Compound; Space group; Case; Method; Outward relaxation of surface Sn atoms relative to the slab center [Å]
SnIr₂U₂; No. 127; (100) face, outermost layer a half layer of Sn, subsurface Ir; r2SCAN; -0.15